Calculated properties

free-standing (011) slab of monoclinic (P21/c) Hf<sub>0.5</sub>Zr<sub>0.5</sub>O<sub>2</sub> with 8 cation layers, Hf and Zr in alternate planes, with 1 HCl taken up on each face per 38 Å² cell by one-shot HSE06 on r²SCAN+rVV10 orbitals and geometries (remark: this method missed its lab check; sensitive to the arrangement of H; the k-mesh can miss a band edge) => ionization energy from the bulk VBM at the surface with the higher vacuum level 8.76 eV, ionisation potential from the bulk valence band maximum at the lower-vacuum-level face 8.67 eV
gas-phase conversion of TaBr<sub>3</sub>I<sub>2</sub> to TaBr<sub>2</sub>I<sub>3</sub> via protonolysis by HI with release of HBr by ωB97X-D3(BJ) => ΔS<sub>rxn</sub> at 298 K and 1 bar -10.7 J/(mol K), ΔZPE_rxn 1.3 kJ/mol
H-covered Ge(001)-2×1, reaction SnCl4(g) + H* → SnCl3* + HCl(g) (exchange with a surface group; the two bonds swap partners) at a surface Sn atom next to Ge, 2.56 nm² cell by HSE06-D3(BJ)//r²SCAN+rVV10 with a ωB97M-V cluster correction (remark: not checked against measurements) => E<sub>a</sub> (relative to the adsorbed state) 1.53 eV, TS energy vs. separated reactants 0.94 eV, reverse barrier from the adsorbed products 1.94 eV, overall reaction barrier, maximum energy rise from any state to a subsequent state, including product desorption 1.53 eV
one carbon atom introduced into the amorphous Mo<sub>2</sub>C structure, mean over cells, no tunneling by PBEsol + harmonic transition-state theory on rescaled r²SCAN geometries and vibrations (remark: not checked against measurements; a most stable site has a host atom moved to another place, and a lower one may have been missed; mostly host atoms move at a saddle, so the prefactor is poor; exchange with the host's own atoms wasn't searched, and may be easier; for H in metallic glasses such barriers are mostly above the measured ones; a learned potential made the glass; may be off by several orders of magnitude) => log10 diffusivity (m²/s, 25 °C) -51.7, log10 diffusivity (m²/s, 100 °C) -42.6, log10 diffusivity (m²/s, 400 °C) -26.6
restructured form of amorphous Al<sub>2</sub>O<sub>3</sub> with F, one impact of a neutral 15 eV Ar atom, incident along the normal, aimed at a point 0.1 Å from the highest Al atom, on a line that passes 0.84 Å from F 1.3 Å above the top and 0.10 Å from Al at the top, slab at 0 K by RPBE on r²SCAN geometries (remark: not checked against measurements; one trajectory, not a mean; a learned potential made the glass) => E(relaxed slab) + E(departed species at rest) − E(initial slab) − E(free projectile) 1.37 eV
gaseous La2(OtBu)2(C5H5)4 in the saturated vapor over solid La2(OtBu)2(C5H5)4, molecular crystal, space group P21/c, 2 formula units per primitive cell, hypothetical packing copied from the Er analogue by r²SCAN+rVV10//rev-vdW-DF2 (remark: the same calculation in rev-vdW-DF2 missed its lab check on differences between like compounds; melting and decomposition are ignored; a very soft mode may overstate the entropy and pressure) => vapor mole fraction y<sub>i</sub> at P<sub>sat</sub> = 1 Torr 0.71
C in Fd-3m, Te migration by the vacancy mechanism, path: the lowest for long-range travel, on C's site, paired with a vacancy of C, charge 0 by HSE06 (remark: depends on the cell's size; the same calculation in r2SCAN missed its lab check) => lowest principal component of the activation elastic dipole tensor, transition state minus the orientation average of the ground state (positive if the crystal expands) -39.5 eV, middle eigenvalue of ΔP = P<sub>saddle</sub> − ⟨P<sub>ground</sub> state⟩, with ⟨ ⟩ the average over orientations (positive for lattice expansion) 24.9 eV, largest principal value of the saddle-point elastic dipole tensor relative to the orientationally averaged ground-state dipole tensor (positive for lattice expansion) 41.7 eV
Mg<sub>3</sub>CdTe<sub>4</sub> in P-43m, #215, Ni substituting for Mg (Ni<sub>Mg</sub>), an ordered alloy by HSE06 (remark: this method missed its lab check on levels) => E<sub>ZPL</sub> (hole capture, initial charge -1) 1.68 eV, reorganisation energy λ for hole capture by a centre of charge -1 0.20 eV, average phonon energy for hole capture in charge state -1 24 meV, Huang–Rhys factor (lower bound) for hole capture in the -1 charge state 8.6, classical nonradiative hole-trapping barrier (defect charge -1 before capture) 2.68 eV, E<sub>em</sub> (radiative h⁺ capture, initial charge -1) 1.48 eV